Calculated properties

Q: What does AM05 give for CoNi₃Ge₂Si₂ in Pm, No. 6 ([001], [010] shear strain component = +4.5%)?
A: The density of states within about 0.2 eV of the Fermi level is 0.292 states/eV per atom.

Q: What does SCAN give for gallium bismuthide in F-43m, No. 216 (at the lattice parameters of GaSb) (remark: doubtful)?
A: The density of states within about 0.2 eV of the Fermi level is 0.069 states/eV per atom.

Task: estimate the rSCAN result for NbSnS₂ in P6₃/mmc, No. 194 (remark: doubtful).
Answer: density of states within about 0.2 eV of the Fermi level 0.342 states/eV per atom

Q: What does GGA-PBE give for Si₄CGe₃ in Amm2, No. 38 (+3% [100] uniaxial strain, lateral dimensions fixed)?
A: The density of states within about 0.2 eV of the Fermi level is 0.125 states/eV per atom.

Q: What does optB88-vdW give for AgCu2Al in R-3m?
A: The density of states within about 0.2 eV of the Fermi level is 0.273 states/eV per atom.

Q: What does GGA-PBE give for La₃Sc₂As₅ in C2/m, No. 12 (external pressure of 6 GPa)?
A: The density of states within about 0.2 eV of the Fermi level is 0.156 states/eV per atom.

Task: estimate the GGA-PBE result for FeCo₃PtNi₃ in P-4m2, No. 115 (-0.8% uniaxial strain parallel to [001]).
Answer: density of states within about 0.2 eV of the Fermi level 0.975 states/eV per atom, spin polarisation near the Fermi level -61.44 % and largest spin moment on one atom 2.679 μB

Q: What does rVV10 give for In₄S₃Te₃ in C2/m, No. 12 (biaxial ε∥ = -2%, (100) plane)?
A: The density of states within about 0.2 eV of the Fermi level is 0.170 states/eV per atom, the energy relative to the unstrained cell is 5.339 meV/atom and the mean in-plane stress, positive in tension is -1.563 GPa.

Task: estimate the r²SCAN result for YRe2SiC in Cmcm.
Answer: density of states within about 0.2 eV of the Fermi level 0.424 states/eV per atom

Q: What does GGA-PBEsol give for MnFeCoNi in Pmm2 (+0.8% biaxial strain in the (001) plane)?
A: The density of states within about 0.2 eV of the Fermi level is 1.231 states/eV per atom, the mean Fermi velocity is 2.239 10⁵ m/s, the spin polarisation near the Fermi level is 31.34 %, the largest spin moment on one atom is 2.151 μB and the mean in-plane stress, positive in tension is 4.343 GPa.

Q: What does PBE+rVV10L give for HfNbN₂ in Pmmn, No. 59?
A: The density of states within about 0.2 eV of the Fermi level is 0.299 states/eV per atom.

Task: estimate the revPBE result for Ti₂CoCu in P4/mmm, No. 123 (-2% uniaxial strain parallel to [100]).
Answer: density of states within about 0.2 eV of the Fermi level 1.132 states/eV per atom and mean Fermi velocity 2.807 10⁵ m/s

Task: estimate the GGA-PBEsol result for Sr₂HfTaO₆ in P4/mmm, No. 123.
Answer: density of states within about 0.2 eV of the Fermi level 0.222 states/eV per atom, shear modulus (Hill average) 85.82 GPa, Young's modulus (Hill average) 222.8 GPa, elastic constant C11 291.6 GPa, elastic constant C12 174.7 GPa and elastic constant C13 83.86 GPa

Q: What does GGA-PBE give for BP in P63/mmc?
A: The density of states within about 0.2 eV of the Fermi level is 0.263 states/eV per atom and the mean Fermi velocity is 10.44 10⁵ m/s.

Task: estimate the GGA-PBE result for ZrNiSi₂ in Pmn2₁, No. 31 (biaxial ε∥ = -1%, (010) plane).
Answer: density of states within about 0.2 eV of the Fermi level 0.294 states/eV per atom, energy relative to the unstrained cell 2.098 meV/atom and mean in-plane stress, positive in tension -2.411 GPa

Task: estimate the RPBE result for Pt₅RuGe₂Si in Pm, No. 6.
Answer: density of states within about 0.2 eV of the Fermi level 0.538 states/eV per atom

Q: What does GGA-PBE give for NbWTe4 in P-6m2 (+3.6% uniaxial strain along [1-100])?
A: The density of states within about 0.2 eV of the Fermi level is 0.555 states/eV per atom.

Q: What does GGA-PBE give for molybdenum mononitride in P6₃/mmc, No. 194 (biaxial ε∥ = +1.6%, (10-10) plane)?
A: The density of states within about 0.2 eV of the Fermi level is 0.417 states/eV per atom, the energy relative to the unstrained cell is 11.58 meV/atom and the mean in-plane stress, positive in tension is 11.17 GPa.

Q: What does GGA-PBEsol give for TaPdSi₄ in F222, No. 22 (external pressure of 20 GPa)?
A: The density of states within about 0.2 eV of the Fermi level is 0.576 states/eV per atom.

Task: estimate the PBE+D3(BJ) result for NbWS4 in Cm.
Answer: density of states within about 0.2 eV of the Fermi level 0.447 states/eV per atom

Q: What does LDA give for Ti₂Ru₄PtAl₃ in R3m, No. 160 (-3% uniaxial strain parallel to [0001])?
A: The density of states within about 0.2 eV of the Fermi level is 0.321 states/eV per atom, the energy relative to the unstrained cell is 12.78 meV/atom and the uniaxial stress, positive in tension is -10.48 GPa.

Q: What does GGA-PBEsol give for CrNiSe2 in P-3m1?
A: The density of states within about 0.2 eV of the Fermi level is 0.627 states/eV per atom, the mean Fermi velocity is 3.324 10⁵ m/s, the spin polarisation near the Fermi level is 53.01 % and the largest spin moment on one atom is 2.723 μB.

Task: estimate the WC result for PtPdNi₂ in C2/m, No. 12.
Answer: density of states within about 0.2 eV of the Fermi level 1.470 states/eV per atom, mean Fermi velocity 2.619 10⁵ m/s, spin polarisation near the Fermi level -70.03 % and largest spin moment on one atom 0.827 μB

Q: What does rSCAN give for Ta₂W₂C₃N in Fmm2, No. 42 (biaxial ε∥ = -3%, (001) plane)?
A: The density of states within about 0.2 eV of the Fermi level is 0.339 states/eV per atom.

Q: What does r²SCAN give for B2 VRu (+2% biaxial strain parallel to (001), zero out-of-plane strain)?
A: The density of states within about 0.2 eV of the Fermi level is 1.624 states/eV per atom, the mean Fermi velocity is 2.954 10⁵ m/s, the energy relative to the unstrained cell is 18.53 meV/atom and the mean in-plane stress, positive in tension is 10.59 GPa.

Task: estimate the LDA result for L11 NiCu (remark: doubtful).
Answer: density of states within about 0.2 eV of the Fermi level 0.902 states/eV per atom

Task: estimate the GGA-PBEsol result for molybdenum phosphide in P-6m2, No. 187 (external pressure of 2.5 GPa).
Answer: density of states within about 0.2 eV of the Fermi level 0.383 states/eV per atom and mean Fermi velocity 6.308 10⁵ m/s

Task: estimate the r²SCAN result for Zr₂NiZnAl₂ in C2/m, No. 12.
Answer: density of states within about 0.2 eV of the Fermi level 0.675 states/eV per atom

Q: What does PW91 give for gamma-Nb4N3 in I4/mmm (+1.5% biaxial strain in the (110) plane)?
A: The density of states within about 0.2 eV of the Fermi level is 0.424 states/eV per atom.

Task: estimate the r²SCAN result for Ni₂CuSn in F-43m, No. 216 (external pressure of 1.5 GPa).
Answer: density of states within about 0.2 eV of the Fermi level 0.514 states/eV per atom and mean Fermi velocity 6.623 10⁵ m/s

Q: What does GGA-PBEsol give for SrMg₂Tl in P4/mmm, No. 123?
A: The density of states within about 0.2 eV of the Fermi level is 0.544 states/eV per atom and the mean Fermi velocity is 6.395 10⁵ m/s.

Task: estimate the GGA-PBEsol result for Fe₃Co₂Pd in Cmmm, No. 65.
Answer: density of states within about 0.2 eV of the Fermi level 1.031 states/eV per atom, spin polarisation near the Fermi level -73.42 % and largest spin moment on one atom 2.893 μB